Calculated properties

monoclinic (P21/c) HfO2 with Sn on 6.25% of the cation sites, clamped to the polar phase's (111) plane at 0% biaxial strain, in its own lowest orientation, one quasi-random Hf30Sn2O64 cell by r²SCAN+rVV10 (remark: the monoclinic phase is strongly distorted) → effective coordination number around Sn 5.9, average bond length lav of Sn 2.070 Å, effective coordination number around Hf 6.2, average bond length lav of Hf 2.112 Å, effective coordination number around O 3.2, average bond length lav of O 2.113 Å
Sn-doped monoclinic ZrO2 (P21/c) with 3.12% of cation sites doped and uncompensated O vacancies on 3.12% of O sites, 0 GPa, Zr31SnO62 quasirandom supercell, single configuration by r²SCAN+rVV10 → effective coordination number around Sn 2.2, average bond length lav of Sn 2.289 Å, effective coordination number around Zr 6.6, average bond length lav of Zr 2.138 Å, effective coordination number around O 3.4, average bond length lav of O 2.140 Å
tin-doped HfO2 in the non-polar orthorhombic Pbcn structure, with Sn on 6.25% of cation sites and uncompensated V_O on 1.56% of O sites, 0 GPa, Hf30Sn2O63 quasirandom supercell, single configuration by r²SCAN+rVV10 → effective coordination number around Sn 5.2, average bond length lav of Sn 2.136 Å, effective coordination number around Hf 5.8, average bond length lav of Hf 2.077 Å, effective coordination number around O 2.9, average bond length lav of O 2.079 Å
Ruddlesden-Popper Sr2TiO4 with 2 Sn for Ti in 4 formula units, lowest arrangement found, stress-free, space group Cmmm by r²SCAN+rVV10 (remark: not checked against measurements; its symmetry isn't settled) → effective number of nearest neighbors around Sn 6, largest tin shift from the ideal position 0.00 Å, mean distance between titanium and its coordinating neighbours 1.949 Å, shortest Ti bond length 1.931 Å, effective number of nearest neighbors around Ti 6, largest titanium shift from the ideal position 0.00 Å
antipolar orthorhombic HfO2 (space group Pbca) with substitutional tin at 3.12% of cation sites and charge-uncompensated vacancies at 3.12% of O sites, 0 GPa, Hf31SnO62 quasirandom supercell, single configuration by r²SCAN+rVV10 → effective coordination number around Sn 3.8, average bond length lav of Sn 2.363 Å, effective coordination number around Hf 6.7, average bond length lav of Hf 2.131 Å, effective coordination number around O 3.4, average bond length lav of O 2.130 Å
Sn-doped tetragonal ZrO2 (P42/nmc) with 18.8% of the cation sites substituted, 0 GPa, Zr26Sn6O64 quasirandom supercell, single configuration by r²SCAN+rVV10 → effective coordination number around Sn 5.5, average bond length lav of Sn 2.055 Å, effective coordination number around Zr 6.4, average bond length lav of Zr 2.143 Å, effective coordination number around O 3.1, average bond length lav of O 2.126 Å
polar orthorhombic (Pca21) ZrO2 with Sn on 12.5% of the cation sites, stress-free, one quasi-random Zr28Sn4O64 cell by r²SCAN+rVV10 → effective coordination number around Sn 6.3, average bond length lav of Sn 2.106 Å, effective coordination number around Zr 6.7, average bond length lav of Zr 2.144 Å, effective coordination number around O 3.4, average bond length lav of O 2.139 Å
polar o-Hf0.5Zr0.5O2 with 18.8% of the cations replaced by Sn, 0 GPa, Hf13Zr13Sn6O64 quasirandom supercell, single configuration by r²SCAN+rVV10 → effective coordination number around Sn 6.2, average bond length lav of Sn 2.101 Å, effective coordination number around Hf 6.7, average bond length lav of Hf 2.129 Å, effective coordination number around Zr 6.7, average bond length lav of Zr 2.143 Å
SrSnO3 in its perovskite form, epitaxial (001) film, in-plane biaxial strain of +2%, orthorhombic Pnma by r²SCAN+rVV10 (remark: not checked against measurements) → effective number of nearest neighbors around Sn 6, largest tin shift from the ideal position 0.00 Å, largest oxygen shift from the ideal position 0.44 Å
tin-doped Hf0.5Zr0.5O2, monoclinic P21/c polymorph, 37.5% cation-site doping, 0 GPa, Sn12Hf10Zr10O64 quasirandom supercell, single configuration by r²SCAN+rVV10 (remark: the monoclinic phase is strongly distorted) → effective coordination number around Sn 5.9, average bond length lav of Sn 2.070 Å, effective coordination number around Hf 6.0, average bond length lav of Hf 2.097 Å, effective coordination number around Zr 6.0, average bond length lav of Zr 2.110 Å
perovskite BaTiO3 with 6 Sn for Ti in 8 formula units, one quasi-random cell, stress-free, space group P4mm by r²SCAN+rVV10 (remark: not checked against measurements) → effective number of nearest neighbors around Sn 6, largest tin shift from the ideal position 0.02 Å, mean distance between titanium and its coordinating neighbours 1.954 Å, shortest Ti bond length 1.821 Å, effective number of nearest neighbors around Ti 5.2, largest titanium shift from the ideal position 0.15 Å
antipolar o-HfO2 (Pbca) with Sn substituted at 18.8% of the cation sites, 0 GPa, Hf26Sn6O64 quasirandom supercell, single configuration by r²SCAN+rVV10 → effective coordination number around Sn 6.8, average bond length lav of Sn 2.129 Å, effective coordination number around Hf 6.9, average bond length lav of Hf 2.134 Å, effective coordination number around O 3.5, average bond length lav of O 2.131 Å
8-formula-unit CaTiO3 perovskite supercell with 2 Sn substituted for Ti, single stress-free SQS cell, P21 by r²SCAN+rVV10 (remark: not checked against measurements) → effective number of nearest neighbors around Sn 6, largest tin shift from the ideal position 0.01 Å, mean distance between titanium and its coordinating neighbours 1.958 Å, shortest Ti bond length 1.890 Å, effective number of nearest neighbors around Ti 5.9, largest titanium shift from the ideal position 0.07 Å
perovskite SrTiO3 with 3 Sn for Ti in 8 formula units, one quasi-random cell, stress-free, space group P1 by r²SCAN+rVV10 (remark: not checked against measurements) → effective number of nearest neighbors around Sn 6, largest tin shift from the ideal position 0.02 Å, mean distance between titanium and its coordinating neighbours 1.955 Å, shortest Ti bond length 1.884 Å, effective number of nearest neighbors around Ti 5.8, largest titanium shift from the ideal position 0.09 Å
(001)-oriented TiO2/SnO2 superlattice in the rutile structure, 3 and 3 cation planes in turn, stress-free, space group Amm2 by r²SCAN+rVV10 (remark: not checked against measurements) → effective number of nearest neighbors around Sn 6, largest tin shift from the ideal position 0.07 Å, largest oxygen shift from the ideal position 0.11 Å
tetragonal (P42/nmc) ZrO2 with Sn on 6.25% of the cation sites, stress-free, one quasi-random Zr30Sn2O64 cell by r²SCAN+rVV10 → effective coordination number around Sn 5.4, average bond length lav of Sn 2.058 Å, effective coordination number around Zr 6.6, average bond length lav of Zr 2.152 Å, effective coordination number around O 3.3, average bond length lav of O 2.146 Å
monoclinic (P21/c) HfO2 with Sn on 6.25% of the cation sites and uncompensated vacancies on 3.12% of the O sites, stress-free, one quasi-random Hf30Sn2O62 cell by r²SCAN+rVV10 → effective coordination number around Sn 4.0, average bond length lav of Sn 2.195 Å, effective coordination number around Hf 6.6, average bond length lav of Hf 2.122 Å, effective coordination number around O 3.4, average bond length lav of O 2.124 Å
rutile-structured TiO2 with Ti-site Sn substitution (1 in 8 f.u.), Cm phase under (110) epitaxial strain to match SnO2 by r²SCAN+rVV10 (remark: not checked against measurements) → effective number of nearest neighbors around Sn 6, largest tin shift from the ideal position 0.07 Å, largest oxygen shift from the ideal position 0.17 Å
anatase TiO2 with 1 Sn for Ti in 16 formula units, stress-free, space group P-4m2 by r²SCAN+rVV10 (remark: not checked against measurements) → effective number of nearest neighbors around Sn 6, largest tin shift from the ideal position 0.00 Å, largest oxygen shift from the ideal position 0.09 Å
(100)-oriented TiO2/SnO2 superlattice in the rutile structure, stacking: 3/1 cation planes, applied stress: none, space group: P2 by r²SCAN+rVV10 (remark: not checked against measurements) → effective number of nearest neighbors around Sn 6, largest tin shift from the ideal position 0.00 Å, largest oxygen shift from the ideal position 0.08 Å
tetragonal (P42/nmc) HfO2 with Sn on 3.12% of the cation sites and uncompensated vacancies on 1.56% of the O sites, stress-free, one quasi-random Hf31SnO63 cell by r²SCAN+rVV10 → effective coordination number around Sn 4.0, average bond length lav of Sn 2.173 Å, effective coordination number around Hf 6.4, average bond length lav of Hf 2.130 Å, effective coordination number around O 3.2, average bond length lav of O 2.132 Å